DFT results

1. monoclinic Sr₂AgAu₆Si [C2/m, No. 12]: r2SCAN absorption cross section per unit volume of a small sphere in water from 400 to 700 nm 27 μm²/μm³, absorption cross section per unit volume of a small sphere in water from 700 to 1350 nm 4.6 μm²/μm³
2. hexagonal Cu₂Si [P6̄2m, No. 189]: r2SCAN Drude plasma frequency 4.98 eV, root mean square (RMS) electron velocity on the Fermi surface 7.17 ×10⁵ m/s, bulk resistivity × electron mean free path 15.5 ×10⁻¹⁶ Ω m², minimum plasma frequency 4.87 eV, largest intraband plasma frequency 5.19 eV, resistivity–mean free path product along the best axis 13.5 ×10⁻¹⁶ Ω m²
3. hexagonal Ho₅Ru₁₉P₁₂ [P6̄2m, No. 189]: r2SCAN density of states at the Fermi level 0.41 per eV per atom
4. rhombohedral IrF₃ [R3̄c, No. 167]: r2SCAN effective hole mass parallel to the ab plane 2.8 m0, effective mass of holes in the c direction 2.4 m0